DD-RSH-CAM predicts that Ni_Al in ordered In0.25Al0.75P (P-43m) (ordered alloy) has a distance from the Ni atom to its nearest neighbour, P (charge +1) of 2.40 Å, a displacement of the Ni atom from the lattice site (charge +1) of 0.13 Å, a distance from the Ni atom to its nearest neighbour, P (charge 0) of 2.39 Å, a displacement of the Ni atom from the lattice site (charge 0) of 0.01 Å, a distance from the Ni atom to its nearest neighbour, P (charge -1) of 2.40 Å and a displacement of the Ni atom from the lattice site (charge -1) of 0.09 Å.